rutile polymorph of TiO2, (101) film strained 50% of the way to the lattice of RuO2, space group P21/c | PBEsol (remark: not checked against measurements) | theoretical VBM–CBM gap: 1.9 eV
gaseous AlMe2(iBu), name: isobutyldimethylaluminium | ωB97M-V//ωB97X-D3(BJ) (remark: the ion is at best metastable) | weight of Al-centered 3p orbitals in the relaxed anion's excess-electron orbital: 59 % | weight of Al-centered 3s orbitals in the relaxed anion's excess-electron orbital: 13 % | weight of H-centered 1s orbitals in the relaxed anion's excess-electron orbital: 7 % | weight of C-centered 2p orbitals in the relaxed anion's excess-electron orbital: 5 % | portion of the geometry-optimised anion's extra-electron orbital falling outside the shells occupied in the free atoms: 13 % | root-mean-square (RMS) radius of the orbital occupied by the extra electron in the geometry-optimized anion: 2.6 Å
chlorine-passivated silicon (001) 2×1 surface having SB steps with rebonded edge atoms, reaction H2(g) + Cl* → H* + HCl(g) (exchange with a surface group; the two bonds swap partners) at a surface Si atom that is rebonded to a step, 4.73 nm² cell | HSE06-D3(BJ)//r2SCAN+rVV10 (remark: not checked against measurements) | energy barrier measured from the adsorbed state: 2.00 eV | E_TS relative to separated reactants: 1.89 eV | barrier for the back reaction of the adsorbed products: 1.12 eV
TiN(111), with a full layer of O in the places of the next N, and H on one O in three, N atom (in N2, which has no bond to the surface; bonded to N; accepting an H bond from O; one of 2 alike) of reacted N2O (split into N2 (with no bond to the surface) and O (on Ti)), coverage 1.08 per nm² | PBEsol ΔSCF on r2SCAN+rVV10 geometries (remark: its lab check passed, but had no case like this; an idealized termination; other products may be lower; a charge-transfer final state, so the main line may lie higher) | E_B(N 1s) (E_F = 0, calibrated to one experimental line): 400.64 eV | XPS chemical shift of N 1s from the substrate component: 3.20 eV
diamond (carbon), substitutional H, neutral, 1 unpaired electron, H relaxed off the site | PBEsol (partly with r2SCAN force constants) + T-matrix and Boltzmann transport (remark: the same calculation in r2SCAN missed its lab check; leaves out scattering by the defect's spin or reorientation; rough, as it's largely extrapolated to long waves; from a small supercell, whose images affect the defect strongly) | phonon heat conductivity for 1 × 10²¹ defects per cubic centimeter at 300 K: 163 W/(m·K)
amorphous Ga-Zn mixed oxide with a molar Ga-to-Zn ratio of 5:1, O atom (neighbours Ga at 1.84 Å (which has 4 O), Ga at 1.89 Å (3 O), Ga at 1.91 Å (5 O); 3.19 Å from the defect) at an O vacancy (charge +1; the missing O was bonded to 1 Ga and 2 Zn; nearest metals Ga at 1.9 Å, Zn at 2.3 Å, Zn at 2.5 Å, Ga at 3.3 Å and Ga at 3.5 Å) | r2SCAN (remark: not checked against measurements; a learned potential made the glass; this form is never the stable one in HSE06) | one-third of the trace of the ¹⁷O hyperfine tensor: -61.2 MHz | smallest-magnitude principal value of the ¹⁷O hyperfine tensor: -52.1 MHz | intermediate-magnitude principal value of the ¹⁷O hyperfine tensor: -52.4 MHz | largest-magnitude principal component of the oxygen-17 hyperfine interaction: -79.0 MHz
dissociation of adsorbed SiClN(CH3)2 into adsorbed N(CH3)2 and SiCl on Si-terminated ZrSi2(021) (lattice parameters c < a < b) | harmonic transition-state theory on RPBE//rev-vdW-DF2 | log10(k_1/s⁻¹), forward step, T = 200 °C: 9.4 | log10(k_1/s⁻¹), forward step, T = 300 °C: 10.1 | log10(k_1/s⁻¹), forward step, T = 400 °C: 10.6 | log10 of the site-normalized backward rate constant in s⁻¹ at unit coverages, 300 °C: 2.7
CNH* → CN* + H* on the Si-terminated C54-TiSi2(111) surface | optB88-vdW//rev-vdW-DF2 (remark: not checked against measurements; the surface itself rearranges) | energy of reaction with all species adsorbed separately: 0.00 eV
adsorbate-free Pt (111) facet, C atom (in C9H9O3Ru; bonded to O and Ru, and to Pt of the surface; one of 2 alike) of the adsorbed product of the step Ru(dmbd)(CO)3 → C9H9O3Ru* + H* (Ru(dmbd)(CO)3 dissociates at a C-H bond of one of the diene's methyls; dmbd = 2,3-dimethylbutadiene), coverage 0.94 per nm² | RPBE ΔSCF on r2SCAN+rVV10 geometries (remark: not checked against measurements; the program warned about the relaxation's electronic state; the product may have lower forms) | C 1s core-level shift (work function of the adsorbate-free surface added) with respect to C bound to O and Ru in gaseous Ru(dmbd)(CO)3: -1.48 eV
surface reaction W(OH)F4_ads + H_ads → WF4_ads + H2O_ads on Si-terminated tetragonal WSi2(112) | r2SCAN+rVV10//rev-vdW-DF2 (remark: this method puts whole depositions too far uphill) | energy of reaction with all species adsorbed separately: 1.53 eV
germanium dangling bond with two Ge neighbors and one O neighbor, near the interface between Ge(001) and Al2O3, 0.3 Å into the Ge from interface 2, the lower (001) face of Ge against Al2O3, total charge 0, reaction: Ge• + HF → Ge-F + H | HISS + transition-state theory with a kT/h prefactor (remark: one path at one site in one model; the released atom ends up bonded, not free; not checked against measurements) | log10 k_r (s⁻¹, ZPE-corrected, T = 125 °C): 10.6 | log10 k_r (s⁻¹, ZPE-corrected, T = 400 °C): 11.8
conversion of adsorbed AlH3Br and adsorbed ScBr2 into adsorbed AlH2Br and adsorbed ScHBr2 on Al/Sc-terminated Al3Sc(111) | optB88-vdW//rev-vdW-DF2 (remark: the same calculation in rev-vdW-DF2 missed its lab check; a lower minimum lies just before the saddle; further bonds break past the saddle) | transition-state energy relative to the separately adsorbed reactants: 0.00 eV
Si dangling bond (backed by three N) near the interface of SiO2 on Si3N4, 2.0 Å into the amorphous Si3N4 from interface 1, total charge 0, reaction: Si-H → bare Si + H on a nearby anion | RPBE (remark: one path at one site in one model; the products have a lower arrangement; not checked against measurements) | reverse reaction barrier: 1.31 eV | reaction energy, ΔE: 1.79 eV
Zr(NMe2)4 adsorbed on Ru(0001), with a quarter layer of O in hcp hollows (2×2), coverage 0.99 per nm², intact | r2SCAN+rVV10 | surface preparation energy (distortion to the adsorption geometry): 0.58 eV | adsorbate contribution to the deformation energy: 2.87 eV | interaction term of the adsorption energy, with adsorbate and surface in their deformed geometries: -6.72 eV | non-local van der Waals contribution to the adsorption energy: -1.47 eV
the reaction dmap* + N2H4* → Hdmap* + NH2NH* on Cu(111), Hdmap: 1-dimethylamino-2-propanol, dmap: 1-dimethylamino-2-propoxide | harmonic transition-state theory on RPBE//rev-vdW-DF2 | log10 of the forward rate constant in site⁻¹ s⁻¹ at 200 °C and unit coverages: 7.1 | log10 of the forward rate constant in site⁻¹ s⁻¹ at 300 °C and unit coverages: 8.0 | log10 of the forward rate constant in site⁻¹ s⁻¹ at 400 °C and unit coverages: 8.6 | log10 of the site-normalized backward rate constant in s⁻¹ at unit coverages, 300 °C: 10.7
wurtzite AlN (P63mc), Ga on Al's site next to O on N's site, charge -1, atom: Ga with 3 N at 2.04 to 2.06 Å, part of the defect | HSE06 ΔSCF on r2SCAN geometries (remark: such values missed their lab check, which had only other elements) | Ga 2p BE shift referenced to the gallium-on-aluminum defect with charge 0: -1.57 eV
pristine RuAl (110) facet, surface Ru atom (bonded to 6 Al and 4 Ru, and to Br of the adsorbate; 0.1 Å above the adsorbate-free surface's top heavy atom; one of 2 alike) beside adsorbed atomic Br, coverage 1.00 per nm² | RPBE ΔSCF on r2SCAN+rVV10 geometries (remark: its lab check passed, but had no case like this; its calibration, in a metal, may not carry over) | E_B(Ru 3d5/2) (E_F = 0, calibrated to one experimental line): 278.76 eV
reaction H2O2 + [SiH(OH)(BH3)(SiH3)]⁻ = H2O + [Si(OH)2(BH3)(SiH3)]⁻ (aqueous, as written), undissociated molecules at 1 mol/L in pure water, no explicit solvent | PBE0-D3(BJ)/SMD//B3LYP-D4 (remark: checked against only a few measurements) | G(products) − G(reactants) at 25 °C: -425.0 kJ/mol
gas-phase reaction MoOI4 → MoI4 + O | RPBE//PBE0-D3(BJ) (remark: not checked against measurements) | reaction enthalpy at 298 K: 487.0 kJ/mol
gallium phosphide (F-43m), interstitial helium at a (110) antiphase domain boundary, after sliding sideways from the ideal structure, charge 0 | HSE06 on r2SCAN geometries (VASP) (remark: not checked against measurements) | segregation energy for the most stable site in the planar fault, with negative values meaning binding: 0.029 eV | E_seg at the most stable site near the fault, negative for binding: -0.010 eV
hydroxylated monoclinic HfO2(-111), with 2.3 terminal OH and 2.3 bridging OH per nm², N atom (bonded to 2 C and Zr, and to Hf of the surface; one of 2 alike) of intact adsorbed Zr(NMe2)4, coverage 0.76 per nm² | r2SCAN ΔSCF on r2SCAN+rVV10 geometries (remark: not checked against measurements; at best metastable, as a reacted form is lower) | N 1s binding energy shift with respect to N bound to 2 C and one Zr in gas-phase TDMAZr: -0.09 eV | initial-state ΔBE of N 1s (reference: N bonded to 2 C and Zr in Zr(NMe2)4 vapor): 1.03 eV | final-state (screening) part of the N 1s shift (relative to N bonded to 2 C and Zr in gaseous Zr(NMe2)4): -1.12 eV
V_Si near the fully strained Si0.75Ge0.25/Si(001) heterointerface, 0.7 Å into the Si from interface 1, at a site bonded to 4 Si | r2SCAN (remark: one site in one model; a nearby site is lower; a lower state of another sort isn't counted; the same calculation in HSE06 missed its lab check) | trap energy E_T − E_V for the 0/-1 transition, with respect to the Si0.75Ge0.25 valence band: 0.26 eV | trap energy E_T − E_V for the -1/-2 transition, with respect to the Si0.75Ge0.25 valence band: 0.32 eV
Ni(CH2CHCH2)_ad on the mixed Ni–Si termination of NiSi(111) already covered by Si adatoms at an areal density of 13.0 nm⁻², 1.16 nm² cell | RPBE//rev-vdW-DF2 (remark: the same calculation in rev-vdW-DF2 missed its lab check on clean surfaces) | formation energy E_f with respect to solid nickel and gaseous CH4 and H2: 2.65 eV | change in adsorption energy relative to the clean surface (positive = weaker binding): 0.48 eV
NH3 + Zn(OH)(OZn(OH)(H2O)2)(H2O)2 = Zn(OH)(NH2)(H2O)2 + Zn(OH)2(H2O)2 (aqueous, left to right), undissociated molecules at 1 mol/L in pure water, no explicit solvent | DLPNO-CCSD(T)/CBS//B3LYP-D4 plus ωB97M-V/SMD solvation (remark: checked against only a few measurements) | G(products) − G(reactants) at 25 °C: 15.0 kJ/mol
O vacancy near the o-Hf0.5Zr0.5O2(100)/a-SiO2 interface, 2.1 Å into the amorphous SiO2 from interface 2, at a site bonded to 2 Si, Fermi level at the VBM of orthorhombic Hf0.5Zr0.5O2, against O2 molecules | HISS (remark: one site in one model; not converged with the cell's size; not checked against measurements) | formation energy (q = +2): 1.56 eV
gaseous Ni(CO)2(PF3), name: dicarbonyl(trifluorophosphine)nickel | B2GP-PLYP-D3(BJ)//ωB97X-D3(BJ) (remark: not checked against measurements) | AEA: 1.33 eV | E(neutral) − E(anion) at the anion's equilibrium geometry: 1.55 eV
the gas-phase reaction Ge(OiPr)4 + HF → GeF(OiPr)3 + iPrOH | r2SCAN-D4//PBE0-D3(BJ) (remark: not checked against measurements; the barrier from the reactants' complex may be much higher) | one-step barrier height in enthalpy at 298 K with respect to the free reactants: 8.5 kJ/mol
neutral S atom interacting with a neutral Cs atom in vacuum, lowest electronic state found, head-on collision, by centre-of-mass energy | scalar-relativistic LDA (remark: not checked against measurements) | r_min at 1000 eV: 0.583 Å | r_min at 3000 eV: 0.3928 Å
gas-phase dissociative ionization e⁻ + SiI(NMe2) → Si(NMe2)⁺ + I + 2 e⁻ | CCSD(T)//ωB97X-D3(BJ) (remark: not checked against measurements) | thermodynamic energy threshold E_thr at 0 K: 9.35 eV
quartz (silica) (P3221), pair made of Al replacing Si and an interstitial H atom, charge +1, spin 1/2, about C1 symmetry, nucleus: O with 2 Si at 1.59 to 1.63 Å, 2.62 Å from the atom with the most spin | PBEsol on HSE06 geometries (remark: HSE06, which gave the structure, may spread the hole too far) | ¹⁷O hyperfine coupling (A_xx + A_yy + A_zz)/3: -0.37 MHz | oxygen-17 anisotropic hyperfine constant b, defined by A∥ = a + 2b: -5.62 MHz | electric quadrupole interaction constant eQV_zz/h of O-17: -4.88 MHz | site spin magnetisation (Voronoi-cell integration): 0.033 electrons
aqueous cleavage of the Si-P bond of SiH2(OH)-PH2 (a cluster model of phosphorus-doped silicon) by HF2⁻, 3 further explicit waters, etchant at 1 mol/L, associative path | ωB97M-V/C-PCM//B3LYP-D4 (remark: this method missed its lab check; no saddle was found, so a constrained structure stands in for it) | ΔG of TS1 for Si-F bond formation at 25 °C with respect to the separate reactants: 56.6 kJ/mol
O-deficient site (V_O) with added F close to the a-HfO2/a-In2O3 interface, 2.0 Å into the amorphous HfO2 from interface 1 | r2SCAN (remark: one site in one model; a lower structure may be missing; not checked against measurements) | defect passivation energy, F2 molecule reference, mid-gap Fermi level of amorphous In2O3 (negative = energy released): -3.54 eV | passivation energy relative to HF less 1/2 H2, E_F at midgap of amorphous In2O3 (negative if exothermic): -0.72 eV